With r2SCAN, we obtain for ZrC (space group Fm-3m) (sheared along [110] on (001), cell otherwise free to relax) a modulus of rigidity at low strain of 164 GPa.

With r2SCAN, we obtain for V<sub>2</sub>AlC (space group P6<sub>3</sub>/mmc) (MAX phase, [-12-10] shear in the (10-10) plane with the other five stress components relaxed) a modulus of rigidity at low strain of 133 GPa.

With r2SCAN, we obtain for Nb (space group Im-3m) (sheared along [11-1] on (112), cell otherwise free to relax) a modulus of rigidity at low strain of 24.2 GPa.

With r2SCAN, we obtain for ZrO<sub>2</sub> (space group Pca2<sub>1</sub>) (polar orthorhombic, axes b < c < a, shear on the (110) plane along [001], other stress components relaxed) a modulus of rigidity at low strain of 85 GPa.